First-principles data

compound  space group  system  theory  remark  result
bond scission in C2H5* yielding CH3CH* + H* on Si-terminated HfSi(210) (axes chosen so that b < c < a)  -  -  rev-vdW-DF2  this method missed its lab check  Ea from the adsorbed reactant 0.69 eV
interstitial O near the interface of orthorhombic Hf0.5Zr0.5O2(100) on amorphous SiO2  -  0.1 Å into the orthorhombic Hf0.5Zr0.5O2 from interface 1, bonded to 2 Hf + 1 Zr at charge +1, bonded to 1 Hf + 1 Si + 1 Zr at charge -2  TASK  one site in one model; the defect moves or rebonds away from this site; the same calculation in HSE06 missed its lab check  Hubbard U of the defect level, U_eff, with q = 0 as the middle charge state 0.37 eV; Hubbard U of the defect level, U_eff, with q = -1 as the middle charge state -1.13 eV
amorphous Ga-Zn oxide (Ga:Zn = 5:1)  -  O atom (bonded to 3 Ga; 3.07 Å from the defect) at an O vacancy with one H 3.9 Å away (charge +1; as H on metal; the missing O was bonded to 3 Ga; the metals nearest to the vacant site are Ga at 1.8 Å, Ga at 2.1 Å, Ga at 2.4 Å, Ga at 2.9 Å and Ga at 3.2 Å)  r²SCAN  not checked against measurements; a learned potential made the glass; without the cell's charged background, about 0.2 eV higher per unit of positive charge; with the core hole its sign may differ  O 1s binding energy shift in the initial-state approximation, relative to the O mean in the pristine film 0.08 eV; O 1s binding energy shift in the initial-state approximation, relative to the same atom without the defect 0.01 eV
formation of CN* and H* from HCN* on the Al/Co-terminated CoAl(110) slab with Al preadsorbed at an areal density of 14.3 nm⁻²  -  0.91 nm² surface supercell  harmonic transition-state theory on r2SCAN+rVV10//rev-vdW-DF2  the same calculation in rev-vdW-DF2 missed its lab check on clean surfaces' barriers; the slab's lower magnetic state isn't used  log10 of the forward rate constant in s⁻¹ at 200 °C 0.5; log10 of the forward rate constant in s⁻¹ at 300 °C 2.9; log10 of the forward rate constant in s⁻¹ at 400 °C 4.6; log10(k_rev/s⁻¹) at 300 °C, per site at unit coverages -0.1; log10 of the probability of reaction per surface impingement from the gas at 300 °C -0.3
monoclinic HfO2  -  substitutional S on the O site complexed with substitutional Si on the Hf site (S_O–Si_Hf), charge +1, spin 1/2, on the O site with 4 Hf at a mean 2.20 Å, about C1 symmetry, nucleus: O with 3 Hf at 2.04 to 2.14 Å, 5.04 Å from the atom with the most spin  r2SCAN on HSE06 geometries  this charge is never the stable one  ¹⁷O NQCC 0.54 MHz; N↑ − N↓ in the atom's Voronoi cell 0.022 electrons
amorphous 2:1:3 indium-gallium-zinc oxide  -  O atom (bonded to 2 Ga and 1 Zn; 3.73 Å from the defect) at interstitial H (charge -1; as H on metal; nearest metals Zn at 1.7 Å, Zn at 1.8 Å, Zn at 1.9 Å, Ga at 3.5 Å and In at 3.5 Å)  r²SCAN  not checked against measurements; a learned potential made the glass; usually not the lowest form at this charge; includes a lasting rearrangement of the glass; without the cell's charged background, about 0.2 eV higher per unit of positive charge; with the core hole its sign may differ  O 1s binding energy shift in the initial-state approximation, relative to the O mean in the pristine film -0.33 eV; O 1s binding energy shift in the initial-state approximation, relative to the same atom without the defect -0.06 eV
cleavage of one H atom from adsorbed CH2NH to form CH2N* and H* on the Sc/Si termination of ScSi(010) (axes chosen so that c < a < b)  -  -  r2SCAN+rVV10//rev-vdW-DF2  the same calculation in rev-vdW-DF2 missed its lab check  Ea from the adsorbed reactant 1.18 eV; ETS − E(gas-phase reactant) -0.70 eV
Ge–Si bond oxidation in Ge(SiH3)(OH)F-SiH3 (SiGe model cluster) by aqueous HO2⁻  -  1 M etchant, 3 extra explicit solvent waters, competing path to the lowest found, oxidation in multiple steps  ωB97M-V/SMD//B3LYP-D4  this method missed its lab check; rough, as a constrained structure stands in for a saddle; ωB97M-V's barriers for Ge and SiGe are far above those from measured etch rates  Gibbs free energy barrier at 25 °C (largest rise from the reactants or any preceding minimum) 54.2 kJ mol⁻¹
elementary step Si2H6* → SiH3SiH2* + H* on the Si termination of tetragonal WSi2(112) at 12.9 nm⁻² O precoverage  -  1.24 nm² surface supercell  r2SCAN+rVV10//rev-vdW-DF2  the same calculation in rev-vdW-DF2 missed its lab check on clean surfaces' barriers; the surface itself rearranges; may include a further rebuilding of the surface  Ea from the adsorbed reactant 1.29 eV; Ea of the reverse step, with the products adsorbed apart as the reference 1.59 eV; ETS − E(gas-phase reactant) 0.63 eV
Mg3CdTe4  P-43m  substitutional Pb on the Cd site (Pb_Cd), alloy with an ordered atomic arrangement  DD-RSH-CAM  -  PL band width W(300 K) for electron capture by the +1 state 0.30 eV
Ca+Sn co-substituted rocksalt GaN (cation-site fractions: 4.17% Ca, 4.17% Sn)  -  stress-free, Ga44Ca2Sn2N48 SQS supercell, one configuration  PBEsol  not checked against measurements  lattice parameter a 4.268 Å
N interfacial diffusion along the coincidence boundary between Ir(111) and 3C-SiC(111) terminated by Si  -  commensurate 4:3 interface supercell, rotated 30°, SiC strained 1.9%/1.9%  PBEsol  the same calculation in r2SCAN missed its lab check; an idealized interface  interstitial N Em ∥ [-101] 1.83 eV; interstitial N Em ∥ [1-21] 1.83 eV
Fe_Ga near the a-Al2O3/a-InGaZnO4 interface  -  0.4 Å from interface 2 in a-InGaZnO4, coordinated by 5 O  r²SCAN  one site in one model; shallow levels aren't counted  stable defect charge at EF − EV = 0, with EV that of a-InGaZnO4 1 e; stable charge q with the Fermi energy at the amorphous InGaZnO4 conduction-band edge 0.00 e
Si adatom on the Pd-terminated (11-20) surface of Fe2P-type Pd2Si  -  ideal surface with the energetically preferred termination  RPBE + transition-state theory with r2SCAN vibrations  the same calculation in r2SCAN missed its lab check on pure metals' adatoms; the vibrations may not be converged with the k-points; a lower path may exist; no saddle was resolved above the path's highest minimum; the saddle point is unconfirmed; this ideal face wouldn't be stable in equilibrium; the crystal distorts easily, so it may depend on the cell; may be far off, as the crystal is nearly unstable  log10[Dd (cm²/s)] across [001] at T = 300 °C -10.4; log10 of the surface mass-transport diffusivity δD (cm³/s) at 100 °C across [001], stoichiometric crystal -32.3; log10 of the surface mass-transport diffusivity δD (cm³/s) at 300 °C across [001], stoichiometric crystal -26.5; log10 of the surface mass-transport diffusivity δD (cm³/s) at 400 °C across [001], stoichiometric crystal -25.0
aqueous SiH(OH)2-H  -  before any attack on the bond shown by the dash  ωB97M-V/SMD//B3LYP-D4  -  Si-H Wiberg bond order (bond to the leaving group) 0.87; IAO atomic charge at the Si centre 1.41 e; leaving H atom charge (IAO) -0.22 e; highest occupied orbital eigenvalue εH -11.205 eV; energy of the lowest unoccupied molecular orbital (which may be diffuse) 0.909 eV
the second intermediate in the aqueous cleavage of the Si-O bond of Si(OSi(OH)3)2(OH)-OSi(OH)3 (a cluster model of SiO2) by water (helped by H3PO4)  -  3 further explicit waters, etchant at 1 mol/L, associative path; at this point: adduct  B3LYP-D4/C-PCM  -  Si-O bond distance (bond to the leaving group) 1.877 Å